Calculated properties

crystal  system  functional  remark  result
pair of neutral Be and Ni atoms in vacuum  lowest state identified, atoms colliding head-on, vs. initial relative kinetic energy  scalar-relativistic PBE0  not checked against measurements  minimum approach distance at an energy of 1000 eV 0.2916 angstrom; minimum approach distance at an energy of 3000 eV 0.177 angstrom
amorphous HfO2 with 6.7 OH groups/nm²  O atom (bonded to C and Hf, and to Hf of the surface; accepting an H bond from O; one of 3 alike) of intact adsorbed Hf(OMe)4, adsorbate coverage of 0.84 per nm²  HSE06 ΔSCF on r2SCAN+rVV10 geometries  its lab check passed, but had no case like this; one small patch, and a learned potential made the glass  O 1s core ionization energy (relative to the vacuum level of the surface with no adsorbate, calibrated using one experimental peak) 535.81 eV; O 1s chemical shift referenced to the substrate's own O 1s line 1.46 eV
gaseous Ge(vinyl)3⁺  singlet, cation of: trivinylgermanium  ωB97X-D3(BJ)  -  Hirshfeld partial charge on germanium 0.63 e; Hirshfeld charge on each vinyl ligand 0.12 e
GaN (wurtzite), Ca content 16.7% and Ta content 8.33% of cation sites  no applied stress, one quasirandom Ga36Ca8Ta4N48 supercell, lowest-energy route found for polarity inversion of 48 f.u., path unconstrained  PBEsol  not checked against measurements  polarisation switching barrier 78.0 meV per formula unit
reaction AlH2(hfac)* → AlH2* + hfac* on Al-terminated θ-CuAl2(001)  hfac: hexafluoroacetylacetonate  optB88-vdW//rev-vdW-DF2  the same calculation in rev-vdW-DF2 missed its lab check; DFT didn't follow the whole path  E_TS − E_IS, with the adsorbed reactant as initial state 0.91 eV; E_TS − E(gas-phase reactant) -2.05 eV
Ti(CH3)2Cp2 adsorbed on Al-terminated Al3Ti(110)  -  detailed balance with unit sticking on r2SCAN+rVV10//rev-vdW-DF2  the same calculation in rev-vdW-DF2 missed its lab check on binding energies; some starts fell apart, so it may be short-lived  log10 k_des(200 °C) in s⁻¹ 10.8; log10 k_des(300 °C) in s⁻¹ 11.8; log10 k_des(400 °C) in s⁻¹ 12.6
pristine TiN(100)  reaction WF6 → WF5* + F* at a full inhibitor layer of acetylacetone (enol) (bound by Hacac → C5H7O2* + ½ H2; 3.4 per nm²), supercell area of 1.78 nm²  r2SCAN+rVV10  not checked against measurements; its electronic state is in doubt; the adsorbed precursor is ionized, so this holds only at about one per cell  E_TS − E_IS, with the adsorbed state as initial state (IS) 1.98 eV
bcc Mo  Zn-vacancy complex, in the lowest-lying minimum on its diffusion path  PBEsol  this method missed its lab check  algebraically smallest eigenvalue of P_ij, the elastic dipole tensor (positive if the crystal expands) -14.2 eV; intermediate eigenvalue of the elastic dipole tensor (positive for lattice expansion) -12.4 eV; maximum eigenvalue of the elastic dipole tensor P_ij (positive = expansive) -12.4 eV
Cl-covered Ti(0001) (0.8 Cl atoms per nm² on the terrace)  etch step *Ti + *Cl → TiCl(g) (the Ti is an adatom, and takes Cl from the terrace), cell area 1.19 nm²  r2SCAN+rVV10  not checked against measurements; r2SCAN+rVV10's magnetism here may be an artefact  ΔE_r for forming the adsorbed products, before they desorb 0.04 eV
gas-phase dissociation CH3CHFCH3 → iPr + F  parent molecule: 2-fluoropropane  ωB97M-V//ωB97X-D3(BJ)  not checked against measurements  0 K bond dissociation energy 4.91 eV
gas-phase reaction HfF4 + H2O → HfF3(OH) + HF  -  ωB97M-V//PBE0-D3(BJ)  not checked against measurements  ΔH_298K for the reaction 39.1 kJ/mol; Δ_rG (298 K, 1 bar) 34 kJ/mol; Δ_rG (500 K, 1 bar) 31 kJ/mol; Δ_rG (700 K, 1 bar) 26 kJ/mol
zinc-blende BAs  Cl interstitial  r2SCAN with HSE06 band edges  a lower state may be missing  most positive stable charge state 1 e; lowest thermodynamically stable charge state -1 e
amorphous Si3N4, surface groups: 4.3 NH2/nm² + 4.3 NH/nm²  bis(cyclopentadienyl)ruthenium adsorbed, A = 1.16 nm², P = 10 Pa  transition-state theory on optB88-vdW//r2SCAN+rVV10  not checked against measurements; one patch of a glass that a learned potential made; the slab has a lower form  log10 of the equilibrium fractional coverage by the intact molecule at 250 °C, ignoring reactions -4.8
O-site F dopant in amorphous InGaZnO (In/Ga/Zn = 1/4/1)  O site, originally CN = 3 with r(O–Ga) = 1.83, 1.92, 2.15 Å, E_C − E_F = 0, w.r.t. ½F2 and ½O2  HISS  a learned potential made the glass; not checked against measurements; one site in one model  formation energy in charge state +1 0.39 eV; formation energy in charge state -1 0.56 eV
Cu_6 on clean α-MoO3(010)  lowest-lying isomer found, unreacted with the support  r2SCAN+rVV10  this method missed its lab check; may include a change of the surface itself; an atom lies within the surface; the program warned about an electronic state  E_detach (one atom to an isolated adatom) 0.60 eV
CH3C(CH)CHC(CH3)CH2O on Ru(0001)  -  rev-vdW-DF2  this method missed its lab check  formation energy (gas-phase references: CH4, H2O, H2) 4.54 eV